Relaxed structures from a DFT study of the etch step (*Si)GeCl3 + Cl2(g) → *SiCl + GeCl4(g) (Cl2 breaking the last Ge-Si back bond; once the site has reacted with 2 Cl2) on Si0.5Ge0.5(100)-(2×1), with one Cl on each dimer atom

They can include metastable forms, forms that only their symmetry keeps from distorting, and reference structures, such as a clean host or a free molecule. Many lattices were held, and may come from another functional. Learned potentials proposed many of the starting structures, and made any amorphous part.

A slab (10 Cl, 27 Ge, 16 H and 28 Si atoms), relaxed in r2SCAN+rVV10 with the first 32 atoms held:
81
Lattice="11.0667 0 0 0 11.0667 0 0 0 25" pbc="T T F"
H 3.596 0.844 6.008
H 9.13 0.837 6.005
H 4.705 1.918 6.013
H 10.255 1.961 6.027
H 0.814 3.578 6.035
H 6.37 3.603 6.013
H 1.926 4.693 6.019
H 7.489 4.716 6.039
H 9.122 6.337 6.039
H 3.593 6.367 6
H 4.722 7.495 6.027
H 10.248 7.492 6.04
H 0.82 9.111 6.042
H 6.348 9.117 6.04
H 1.931 10.231 6.012
H 7.464 10.232 6.009
Ge 2.767 0 6.954
Ge 8.3 0 6.954
Si 0 2.767 6.954
Ge 5.533 2.767 6.954
Ge 2.767 5.533 6.954
Si 8.3 5.533 6.954
Si 0 8.3 6.954
Si 5.533 8.3 6.954
Si 1.383 1.383 8.337
Ge 6.917 1.383 8.337
Si 4.15 4.15 8.337
Ge 9.683 4.15 8.337
Si 1.383 6.917 8.337
Si 6.917 6.917 8.337
Ge 4.15 9.683 8.337
Ge 9.683 9.683 8.337
Si 2.733 2.767 9.703
Si 0.043 5.522 9.695
Ge 5.524 5.546 9.713
Ge 2.745 8.293 9.736
Si 8.27 8.299 9.653
Si 5.538 11.06 9.722
Ge 0.01 0.042 9.772
Ge 8.331 2.741 9.788
Si 6.915 4.165 11.047
Ge 9.63 6.892 10.984
Ge 4.075 1.292 11.099
Si 1.359 4.135 11.105
Si 1.398 9.691 11.097
Ge 6.992 9.723 11.1
Si 9.725 1.399 11.232
Ge 4.184 6.98 11.202
Ge 5.522 2.778 12.363
Si 8.25 5.528 12.375
Ge 10.994 8.349 12.36
Ge 2.742 5.515 12.545
Si 5.651 8.382 12.526
Si 0.036 2.77 12.56
Si 2.731 10.905 12.576
Ge 8.378 0.004 12.684
Ge 1.057 6.766 13.782
Si 6.967 6.899 13.806
Si 1.417 1.324 13.865
Ge 4.192 4.134 13.89
Ge 9.54 4.131 13.857
Ge 6.851 1.489 13.951
Si 9.821 9.62 14.007
Si 4.4 9.77 13.957
Ge 3.25 2.264 15.124
Si 5.939 5.213 15.073
Si 10.402 5.892 15.13
Ge 8.798 7.748 15.122
Si 5.05 0.596 15.171
Ge 7.608 3.445 15.168
Si 0.08 0.041 15.309
Cl 1.538 8.156 15.407
Cl 4.463 8.41 15.544
Cl 9.688 1.209 16.153
Cl 11.03 5.411 17.007
Cl 5.391 5.669 16.989
Cl 1.23 10.677 16.958
Cl 5.538 0.192 17.113
Cl 2.713 2.861 17.135
Cl 8.231 8.263 17.149
Cl 7.878 3.345 17.328

A slab (10 Cl, 27 Ge, 16 H and 28 Si atoms), relaxed in r2SCAN+rVV10 with the first 32 atoms held:
81
Lattice="11.0667 0 0 0 11.0667 0 0 0 25" pbc="T T F"
H 3.596 0.844 6.008
H 9.13 0.837 6.006
H 4.704 1.918 6.013
H 10.255 1.961 6.027
H 0.814 3.578 6.035
H 6.37 3.603 6.013
H 1.926 4.693 6.019
H 7.489 4.716 6.039
H 9.122 6.337 6.039
H 3.593 6.368 6
H 4.722 7.494 6.027
H 10.248 7.492 6.04
H 0.82 9.111 6.042
H 6.348 9.117 6.04
H 1.931 10.231 6.012
H 7.464 10.232 6.009
Ge 2.767 0 6.954
Ge 8.3 0 6.954
Si 0 2.767 6.954
Ge 5.533 2.767 6.954
Ge 2.767 5.533 6.954
Si 8.3 5.533 6.954
Si 0 8.3 6.954
Si 5.533 8.3 6.954
Si 1.383 1.383 8.337
Ge 6.917 1.383 8.337
Si 4.15 4.15 8.337
Ge 9.683 4.15 8.337
Si 1.383 6.917 8.337
Si 6.917 6.917 8.337
Ge 4.15 9.683 8.337
Ge 9.683 9.683 8.337
Si 2.724 2.791 9.657
Si 0.043 5.523 9.71
Ge 5.512 5.545 9.722
Ge 2.736 8.29 9.734
Si 8.323 8.271 9.695
Si 5.539 11.059 9.699
Ge 11.061 0.038 9.774
Ge 8.321 2.754 9.787
Ge 4.111 1.39 11.006
Si 1.33 4.082 11.086
Si 6.921 4.184 11.062
Ge 9.752 6.924 11.111
Si 1.392 9.69 11.092
Ge 6.953 9.682 11.07
Si 9.709 1.411 11.224
Ge 4.112 6.927 11.216
Ge 5.52 2.8 12.389
Si 8.259 5.555 12.382
Si 2.734 11.059 12.385
Si 5.584 8.351 12.494
Ge 8.322 0 12.593
Si 0.013 2.762 12.598
Ge 2.676 5.413 12.555
Ge 0.154 8.326 12.598
Si 4.261 9.857 13.701
Si 6.91 6.897 13.783
Si 1.426 1.285 13.859
Ge 6.832 1.44 13.935
Ge 9.524 4.168 13.895
Si 9.74 9.657 13.911
Ge 4.16 4.103 13.956
Ge 1.19 6.535 14.152
Cl 3.344 8.546 14.997
Si 5.031 0.475 15.114
Si 5.94 5.207 15.085
Ge 8.686 7.851 15.081
Ge 3.259 2.171 15.153
Ge 7.58 3.389 15.173
Si 0.031 11.021 15.233
Si 10.228 5.972 15.26
Cl 2.361 5.98 16.015
Cl 9.985 1.318 16.276
Cl 0.942 9.88 16.664
Cl 5.581 5.841 16.991
Cl 5.418 10.866 17
Cl 8.151 8.484 17.083
Cl 2.683 2.536 17.206
Cl 10.372 5.469 17.227
Cl 7.644 3.054 17.324

A slab (10 Cl, 27 Ge, 16 H and 28 Si atoms), relaxed in r2SCAN+rVV10 with the first 32 atoms held:
81
Lattice="11.0667 0 0 0 11.0667 0 0 0 25" pbc="T T F"
H 3.596 0.844 6.008
H 9.13 0.837 6.006
H 4.704 1.918 6.013
H 10.255 1.961 6.027
H 0.814 3.578 6.035
H 6.37 3.603 6.013
H 1.926 4.693 6.019
H 7.489 4.716 6.039
H 9.122 6.337 6.039
H 3.593 6.368 6
H 4.722 7.494 6.027
H 10.248 7.492 6.04
H 0.82 9.111 6.042
H 6.348 9.117 6.04
H 1.931 10.231 6.012
H 7.464 10.232 6.009
Ge 2.767 0 6.954
Ge 8.3 0 6.954
Si 0 2.767 6.954
Ge 5.533 2.767 6.954
Ge 2.767 5.533 6.954
Si 8.3 5.533 6.954
Si 0 8.3 6.954
Si 5.533 8.3 6.954
Si 1.383 1.383 8.337
Ge 6.917 1.383 8.337
Si 4.15 4.15 8.337
Ge 9.683 4.15 8.337
Si 1.383 6.917 8.337
Si 6.917 6.917 8.337
Ge 4.15 9.683 8.337
Ge 9.683 9.683 8.337
Si 2.725 2.79 9.659
Si 0.044 5.523 9.71
Ge 5.513 5.545 9.721
Ge 2.736 8.29 9.734
Si 8.326 8.27 9.694
Si 5.54 11.059 9.698
Ge 11.059 0.039 9.773
Ge 8.32 2.754 9.787
Ge 4.112 1.387 11.009
Si 1.331 4.084 11.085
Si 6.921 4.184 11.061
Ge 9.754 6.922 11.113
Si 1.391 9.692 11.09
Ge 6.957 9.682 11.063
Si 9.708 1.412 11.225
Ge 4.112 6.928 11.216
Ge 5.521 2.8 12.388
Si 8.258 5.554 12.382
Si 2.732 11.056 12.388
Si 5.589 8.355 12.486
Ge 8.32 0.001 12.592
Si 0.012 2.766 12.595
Ge 2.673 5.416 12.555
Ge 0.153 8.329 12.6
Si 4.27 9.86 13.699
Si 6.908 6.898 13.779
Si 1.422 1.29 13.854
Ge 6.83 1.44 13.936
Ge 9.524 4.167 13.894
Si 9.738 9.658 13.911
Ge 4.158 4.104 13.951
Ge 1.184 6.537 14.152
Cl 3.407 8.518 14.997
Si 5.026 0.483 15.116
Ge 3.253 2.176 15.149
Si 5.939 5.206 15.082
Ge 8.682 7.852 15.08
Ge 7.581 3.387 15.172
Si 0.035 11.02 15.226
Si 10.222 5.971 15.257
Cl 2.35 5.996 16.017
Cl 9.99 1.301 16.29
Cl 0.982 9.87 16.628
Cl 5.574 5.83 16.99
Cl 5.406 10.887 17.008
Cl 8.133 8.476 17.081
Cl 2.674 2.552 17.199
Cl 10.371 5.468 17.224
Cl 7.647 3.051 17.321

A slab (14 Cl, 28 Ge, 16 H and 28 Si atoms), relaxed in r2SCAN+rVV10 with the first 32 atoms held:
86
Lattice="11.0667 0 0 0 11.0667 0 0 0 27.5" pbc="T T F"
H 3.596 0.844 6.008
H 9.13 0.837 6.005
H 4.705 1.918 6.013
H 10.255 1.961 6.027
H 0.814 3.578 6.035
H 6.37 3.603 6.013
H 1.926 4.693 6.019
H 7.489 4.716 6.039
H 9.122 6.337 6.039
H 3.593 6.367 6
H 4.722 7.495 6.027
H 10.248 7.492 6.04
H 0.82 9.111 6.042
H 6.348 9.117 6.04
H 1.931 10.231 6.012
H 7.464 10.232 6.009
Ge 2.767 0 6.954
Ge 8.3 0 6.954
Si 0 2.767 6.954
Ge 5.533 2.767 6.954
Ge 2.767 5.533 6.954
Si 8.3 5.533 6.954
Si 0 8.3 6.954
Si 5.533 8.3 6.954
Si 1.383 1.383 8.337
Ge 6.917 1.383 8.337
Si 4.15 4.15 8.337
Ge 9.683 4.15 8.337
Si 1.383 6.917 8.337
Si 6.917 6.917 8.337
Ge 4.15 9.683 8.337
Ge 9.683 9.683 8.337
Si 2.747 2.739 9.652
Si 0.033 5.518 9.69
Ge 5.526 5.572 9.722
Ge 2.76 8.294 9.744
Si 8.257 8.296 9.709
Si 5.523 11.039 9.711
Ge 0.022 0.046 9.771
Ge 8.331 2.761 9.778
Si 1.32 4.024 11.002
Si 6.961 4.229 11.039
Ge 9.706 6.932 11.049
Ge 4.113 1.329 11.061
Si 1.471 9.75 11.099
Si 9.704 1.394 11.202
Ge 4.16 6.968 11.247
Ge 6.816 9.631 11.162
Ge 5.57 2.813 12.298
Ge 2.704 5.362 12.365
Si 8.264 5.601 12.413
Ge 0.07 8.414 12.425
Ge 8.258 11.06 12.518
Si 0.026 2.743 12.559
Si 2.794 11.005 12.577
Si 5.483 8.356 12.798
Ge 1.237 6.69 13.738
Ge 4.197 4.11 13.803
Ge 9.634 4.22 13.838
Si 9.65 9.656 13.818
Si 1.423 1.314 13.891
Ge 6.874 1.496 13.851
Si 6.943 6.878 13.948
Si 4.178 9.865 14.215
Ge 3.248 2.312 15.127
Ge 7.741 3.402 15.112
Si 5.962 5.077 15.088
Si 10.52 5.998 15.133
Cl 2.973 6.853 15.15
Ge 8.85 7.786 15.117
Si 11.062 10.945 15.115
Si 5.127 0.727 15.222
Cl 0.818 9.288 16.057
Cl 10.149 0.984 16.551
Ge 3.619 9.139 16.573
Cl 5.732 8.662 16.836
Cl 6.11 0.823 17.023
Cl 2.584 3.159 17.003
Cl 5.421 5.345 17.031
Cl 0.053 5.613 17.029
Cl 8.263 3.384 17.234
Cl 8.761 8.364 17.203
Cl 3.108 11.028 17.568
Cl 2.814 7.854 18.134
Cl 8.184 5.61 19.406
Cl 8.357 7.143 20.67

A slab (14 Cl, 28 Ge, 16 H and 28 Si atoms), relaxed in r2SCAN+rVV10 with the first 32 atoms held:
86
Lattice="11.0667 0 0 0 11.0667 0 0 0 27.5" pbc="T T F"
H 3.596 0.844 6.008
H 9.13 0.837 6.005
H 4.705 1.918 6.013
H 10.255 1.961 6.027
H 0.814 3.578 6.035
H 6.37 3.603 6.013
H 1.926 4.693 6.019
H 7.489 4.716 6.039
H 9.122 6.337 6.039
H 3.593 6.367 6
H 4.722 7.495 6.027
H 10.248 7.492 6.04
H 0.82 9.111 6.042
H 6.348 9.117 6.04
H 1.931 10.231 6.012
H 7.464 10.232 6.009
Ge 2.767 0 6.954
Ge 8.3 0 6.954
Si 0 2.767 6.954
Ge 5.533 2.767 6.954
Ge 2.767 5.533 6.954
Si 8.3 5.533 6.954
Si 0 8.3 6.954
Si 5.533 8.3 6.954
Si 1.383 1.383 8.337
Ge 6.917 1.383 8.337
Si 4.15 4.15 8.337
Ge 9.683 4.15 8.337
Si 1.383 6.917 8.337
Si 6.917 6.917 8.337
Ge 4.15 9.683 8.337
Ge 9.683 9.683 8.337
Si 2.747 2.739 9.652
Si 0.032 5.519 9.691
Ge 5.526 5.572 9.721
Ge 2.758 8.294 9.744
Si 8.257 8.297 9.709
Si 5.523 11.04 9.711
Ge 0.021 0.045 9.771
Ge 8.332 2.759 9.779
Si 1.32 4.023 11.002
Si 6.961 4.228 11.037
Ge 9.705 6.933 11.048
Ge 4.114 1.332 11.061
Si 1.467 9.749 11.101
Si 9.703 1.389 11.205
Ge 4.16 6.968 11.245
Ge 6.817 9.631 11.162
Ge 5.57 2.815 12.299
Ge 2.704 5.363 12.363
Si 8.265 5.6 12.41
Ge 0.065 8.414 12.431
Ge 8.258 11.055 12.525
Si 0.025 2.739 12.559
Si 2.791 11.008 12.573
Si 5.482 8.356 12.795
Ge 1.236 6.69 13.736
Ge 4.194 4.111 13.804
Ge 9.632 4.215 13.833
Si 9.647 9.651 13.834
Si 1.421 1.312 13.894
Ge 6.877 1.5 13.851
Si 6.941 6.874 13.943
Si 4.177 9.871 14.206
Ge 3.249 2.313 15.127
Ge 7.744 3.403 15.119
Si 5.962 5.075 15.085
Si 10.524 5.986 15.128
Cl 2.97 6.86 15.149
Ge 8.849 7.768 15.124
Si 11.057 10.948 15.123
Si 5.129 0.731 15.219
Cl 0.807 9.294 16.083
Cl 10.132 0.993 16.549
Ge 3.613 9.146 16.562
Cl 5.739 8.657 16.77
Cl 6.113 0.823 17.02
Cl 2.59 3.161 17.004
Cl 5.422 5.356 17.029
Cl 0.072 5.602 17.022
Cl 8.262 3.437 17.232
Cl 8.747 8.267 17.234
Cl 3.113 11.033 17.566
Cl 2.844 7.855 18.134
Cl 5.584 9.674 19.987
Cl 4.325 10.353 21.367

A slab (14 Cl, 28 Ge, 16 H and 28 Si atoms), relaxed in r2SCAN+rVV10 with the first 32 atoms held:
86
Lattice="11.0667 0 0 0 11.0667 0 0 0 27.5" pbc="T T F"
H 3.596 0.844 6.008
H 9.13 0.837 6.005
H 4.705 1.918 6.013
H 10.255 1.961 6.027
H 0.814 3.578 6.035
H 6.37 3.603 6.013
H 1.926 4.693 6.019
H 7.489 4.716 6.039
H 9.122 6.337 6.039
H 3.593 6.367 6
H 4.722 7.495 6.027
H 10.248 7.492 6.04
H 0.82 9.111 6.042
H 6.348 9.117 6.04
H 1.931 10.231 6.012
H 7.464 10.232 6.009
Ge 2.767 0 6.954
Ge 8.3 0 6.954
Si 0 2.767 6.954
Ge 5.533 2.767 6.954
Ge 2.767 5.533 6.954
Si 8.3 5.533 6.954
Si 0 8.3 6.954
Si 5.533 8.3 6.954
Si 1.383 1.383 8.337
Ge 6.917 1.383 8.337
Si 4.15 4.15 8.337
Ge 9.683 4.15 8.337
Si 1.383 6.917 8.337
Si 6.917 6.917 8.337
Ge 4.15 9.683 8.337
Ge 9.683 9.683 8.337
Si 2.747 2.738 9.652
Si 0.032 5.519 9.69
Ge 5.526 5.573 9.721
Ge 2.76 8.294 9.744
Si 8.257 8.296 9.709
Si 5.523 11.04 9.711
Ge 0.022 0.046 9.771
Ge 8.331 2.761 9.779
Si 1.32 4.023 11.001
Si 6.961 4.23 11.038
Ge 9.707 6.934 11.048
Ge 4.113 1.329 11.062
Si 1.472 9.75 11.1
Si 9.703 1.393 11.203
Ge 4.161 6.969 11.247
Ge 6.817 9.633 11.162
Ge 5.568 2.816 12.298
Ge 2.704 5.362 12.362
Si 8.264 5.603 12.412
Ge 0.07 8.413 12.425
Ge 8.259 11.059 12.52
Si 0.026 2.743 12.559
Si 2.794 11.004 12.579
Si 5.484 8.358 12.798
Ge 1.238 6.691 13.737
Ge 6.874 1.499 13.849
Ge 4.195 4.113 13.804
Ge 9.634 4.221 13.836
Si 9.652 9.657 13.82
Si 1.423 1.315 13.891
Si 6.945 6.88 13.947
Si 4.18 9.866 14.219
Ge 3.248 2.314 15.128
Ge 7.74 3.406 15.111
Si 5.962 5.08 15.086
Si 10.522 5.998 15.133
Cl 2.98 6.859 15.14
Ge 8.852 7.787 15.119
Si 11.062 10.948 15.116
Si 5.128 0.73 15.221
Cl 0.82 9.289 16.056
Cl 10.151 0.985 16.554
Ge 3.621 9.143 16.579
Cl 5.731 8.667 16.856
Cl 6.111 0.827 17.022
Cl 2.584 3.161 17.004
Cl 5.421 5.351 17.029
Cl 0.054 5.61 17.029
Cl 8.265 3.393 17.232
Cl 8.762 8.352 17.207
Cl 3.106 11.031 17.574
Cl 2.808 7.849 18.126
Cl 8.135 5.6 19.435
Cl 8.329 7.102 20.731

A slab (14 Cl, 28 Ge, 16 H and 28 Si atoms), relaxed in r2SCAN+rVV10 with the first 32 atoms held:
86
Lattice="11.0667 0 0 0 11.0667 0 0 0 27.5" pbc="T T F"
H 3.596 0.844 6.008
H 9.13 0.837 6.005
H 4.705 1.918 6.013
H 10.255 1.961 6.027
H 0.814 3.578 6.035
H 6.37 3.603 6.013
H 1.926 4.693 6.019
H 7.489 4.716 6.039
H 9.122 6.337 6.039
H 3.593 6.367 6
H 4.722 7.495 6.027
H 10.248 7.492 6.04
H 0.82 9.111 6.042
H 6.348 9.117 6.04
H 1.931 10.231 6.012
H 7.464 10.232 6.009
Ge 2.767 0 6.954
Ge 8.3 0 6.954
Si 0 2.767 6.954
Ge 5.533 2.767 6.954
Ge 2.767 5.533 6.954
Si 8.3 5.533 6.954
Si 0 8.3 6.954
Si 5.533 8.3 6.954
Si 1.383 1.383 8.337
Ge 6.917 1.383 8.337
Si 4.15 4.15 8.337
Ge 9.683 4.15 8.337
Si 1.383 6.917 8.337
Si 6.917 6.917 8.337
Ge 4.15 9.683 8.337
Ge 9.683 9.683 8.337
Si 2.724 2.792 9.656
Si 0.042 5.524 9.71
Ge 5.514 5.544 9.722
Ge 2.737 8.289 9.734
Si 8.323 8.272 9.694
Si 5.54 11.059 9.697
Ge 11.063 0.038 9.773
Ge 8.322 2.753 9.785
Ge 4.111 1.388 11
Si 1.33 4.083 11.084
Si 6.921 4.181 11.059
Ge 9.751 6.925 11.11
Si 1.392 9.688 11.092
Ge 6.951 9.682 11.068
Si 9.71 1.41 11.222
Ge 4.112 6.926 11.214
Ge 5.518 2.798 12.383
Si 8.256 5.554 12.377
Si 2.739 11.058 12.379
Si 5.581 8.352 12.492
Ge 8.322 0.001 12.591
Si 0.014 2.762 12.594
Ge 2.673 5.414 12.554
Ge 0.15 8.327 12.601
Si 4.262 9.859 13.702
Si 1.43 1.284 13.848
Si 6.905 6.895 13.775
Ge 6.832 1.441 13.928
Ge 4.158 4.101 13.95
Ge 9.523 4.169 13.887
Si 9.736 9.658 13.914
Ge 1.186 6.538 14.152
Cl 3.337 8.563 15.006
Si 5.035 0.478 15.112
Ge 3.259 2.168 15.147
Si 5.936 5.206 15.08
Ge 8.679 7.847 15.075
Ge 7.578 3.391 15.159
Si 0.032 11.029 15.221
Si 10.223 5.97 15.254
Cl 2.355 5.992 16.015
Cl 9.994 1.359 16.227
Cl 0.926 9.903 16.676
Cl 5.573 5.83 16.988
Cl 5.436 10.88 16.999
Cl 8.126 8.449 17.082
Cl 2.676 2.536 17.2
Cl 10.359 5.461 17.22
Cl 7.631 3.048 17.309
Cl 8.736 10.973 19.391
Cl 10.806 2.666 19.591
Ge 9.262 1.59 20.561
Cl 7.572 2.838 20.818
Cl 9.944 0.947 22.458
